DFT results

Q: What does r2SCAN+rVV10 give for the (0001) surface of hcp Ru (P63/mmc) (8.6 Å film)?
A: The density of states within about 0.2 eV of the Fermi energy is 1.162 states/eV per atom.

Task: estimate the GGA-PBEsol result for Pb substituting for In (next to 1 P and 3 Sb) in In2PSb (R3m) (1 in 14).
Answer: unit-cell parameter a 4.395 Å, lattice parameter c 21.73 Å, doped-site bond distance d_avg, averaged over the 4 nearest neighbours 2.817 Å and change in average atomic volume 1.434 %

Task: estimate the SevenNet-l3i5 (machine-learned potential) result for a (010)-oriented surface of monoclinic HfO2 (5.2 Å thick).
Answer: surface energy 2.18 J/m^2

Q: What does PW91 give for a freestanding sheet of monoclinic HfSSe (#11) (2 monolayers)?
A: The VBM depth below vacuum is 5.99 eV.

Q: What does PET-OMat-S+D3(BJ) (machine-learned potential) give for ZnGeN2 (R3m)?
A: The lowest zone-centre optic mode frequency (negative when imaginary) is 120.7 cm^-1.

Task: estimate the GGA-PBEsol result for Se at the Cl position (Se_Cl) (site 3 of 3) in trigonal ordered CuCl0.75Br0.25 (#156) (1 of 12 replaced).
Answer: unit-cell parameter a 3.775 Å, lattice parameter c 12.59 Å, doped-site bond distance d_avg, averaged over the 4 nearest neighbours 2.280 Å and change in average atomic volume 0.826 %

Task: estimate the GGA-PBE result for a (110)-oriented film of CoNiSi2 (thickness ≈ 9 Å, indexed as {110} in the underlying tetragonal cell).
Answer: work function Φ 4.88 eV

Task: estimate the GGA-PBEsol result for Ti4N4SO (Cm).
Answer: theoretical VBM–CBM gap 1.74 eV

Q: What does GGA-PBE give for Si at the Al position (Si_Al) in rhombohedral GaAlNP (#160) (1 of 7 replaced)?
A: The energy of substitution is 2.14 eV.

Task: estimate the r²SCAN result for orthorhombic TiVO4 (#65).
Answer: density of states within about 0.2 eV of the Fermi energy 0.438 states/eV per atom, spin polarization around the Fermi energy 100 % and largest atomic spin magnetic moment 1.039 μB

Measurements on ZrAl3 (phase not stated) find a work function of 3.31 eV (1400 K, approximate).
Task: estimate the GGA-PBE result for the (100) surface of D023 ZrAl3 (I4/mmm) (6.0 Å film).
Answer: work function Φ 4.30 eV

Q: What does HSE give for a freestanding sheet of ordered In0.5Ga0.5Te0.5Se0.5 (remark: doubtful)?
A: The electron affinity (EA) is 3.91 eV.